Calculations on monoclinic C16H12N2O5Pb (C2/c, #15) with HSE06 yield a calculated band gap of 3.20 eV.

Calculations on triclinic Ag1 Br1 I1 (P-1, #2) with HSE06 yield a calculated band gap of 1.60 eV.